{"compound": "LuBiO4 (lutetium bismuth oxide)", "space_group": "C2/c", "system": "(010) surface plane, film 10.9 angstroms in thickness", "method": "HSEsol+SOC", "remark": "doubtful: it includes the strain energy of another functional's geometry", "surface energy γ [J/m²]": 1.37}
{"compound": "Ba3NiO4 (barium nickel oxide)", "space_group": "R-3c", "system": "As-for-Ni substitution (As_Ni), 1 of 4 replaced", "method": "DFT-PBEsol", "total spin magnetic moment of the cell [Bohr magnetons]": 5, "largest local magnetic moment (spin contribution) [Bohr magnetons]": 1.144}
{"compound": "Hg3Se2Cl2", "space_group": "I213", "system": "Bi-for-Se substitution (Bi_Se), 1 of 8 replaced", "method": "DFT (r2SCAN)", "remark": "doubtful: it includes the strain energy of another functional's geometry", "substitution energy [eV]": 1.46}
{"compound": "NpI3", "space_group": "P63/m", "system": "(0001) surface, 9.1 Å film", "method": "LDA+U", "remark": "not the ground state", "total magnetic moment per atom [Bohr magnetons per atom]": 1.00}
{"compound": "Si7CGe6", "space_group": "R3", "system": "neutral F interstitial defect (F_i), 28 atoms/cell", "method": "hybrid DFT (HSE06)", "calculated energy gap between occupied and unoccupied states [eV]": 0.000}
{"compound": "titanium dichloride (TiCl2)", "space_group": "C2/m", "method": "HSEsol", "calculated smallest valence-to-conduction band gap at the same k-point [eV]": 0.912}
{"compound": "NiBiF5 (nickel bismuth fluoride)", "space_group": "C2/c", "method": "DSH", "remark": "not the ground state", "calculated maximum gap around the Fermi energy [eV]": 7.385, "calculated energy gap between occupied and unoccupied states [eV]": 7.385, "largest local magnetic moment (spin contribution) [Bohr magnetons]": 1.869}
{"compound": "intermetallic InSnBi", "space_group": "F-43m", "method": "DFT (r2SCAN)", "electronic DOS in a window of about ±0.4 eV centered on the Fermi energy [states/eV per atom]": 0.414}
{"compound": "intermetallic Mg2PdAu6", "space_group": "C2/m", "system": "Sn-for-Mg substitution (Sn_Mg), 1 of 8 replaced", "method": "DFT (r2SCAN)", "length of lattice vector a [Å]": 12.52, "b-axis lattice constant [Å]": 3.970, "c lattice constant [Å]": 6.571, "average bond length at the dopant site (12 nearest neighbors) [Å]": 2.931, "ΔV_atom/V_atom [%]": 0.940}
{"compound": "perovskite YGaO3", "space_group": "Pnma", "system": "Hf substituting for Y, 1 in 8", "method": "DFT (r2SCAN)", "remark": "doubtful", "substitution energy [eV]": 3.15}
{"compound": "TaNbMoP3", "space_group": "Cm", "system": "(010) surface, 4.9 Å film", "method": "HSE03+SOC", "remark": "doubtful: it includes the strain energy of another functional's geometry", "surface energy γ [J/m²]": 2.35}
{"compound": "CaPd2PAs", "space_group": "I4mm", "method": "DFT (r2SCAN)", "electronic DOS in a window of about ±0.4 eV centered on the Fermi energy [states/eV per atom]": 0.386}
{"compound": "LaTiPO", "space_group": "P4/nmm", "system": "Zr-for-La substitution (Zr_La), 1 of 8 replaced", "method": "DFT (r2SCAN)", "substitution energy [eV]": 1.27}
{"compound": "SrLa3Ti4O12", "space_group": "Pmm2", "system": "neutral La vacancy (site 1 of 3), 40-atom cell", "method": "DFT (r2SCAN)", "electronic DOS in a window of about ±0.4 eV centered on the Fermi energy [states/eV per atom]": 0.278}
{"compound": "Li2BaCd2Ge2 (lithium barium cadmium germanide)", "space_group": "R-3m", "system": "(10-11) surface plane, film 7.8 angstroms in thickness", "method": "PET-MAD-S 1.6 (machine-learned potential)", "surface energy γ [J/m²]": 0.73}
{"compound": "CdHg2SeTe2", "space_group": "Cmc21", "system": "(010) surface plane, film 11.7 angstroms in thickness", "method": "hybrid DFT (HSE06)", "valence band maximum below the vacuum level [eV]": 5.59}